According to PET-OMat-S (machine-learned potential), MnPtF6 (space group R-3, #148) (+3% strain applied along the [11-20] axis) has a highest Γ-point phonon frequency of the simulation cell of 605.1 1/cm, an E(ε) − E(0) of 0.995 meV/atom and a uniaxial tensile stress (negative in compression) of 0.742 GPa.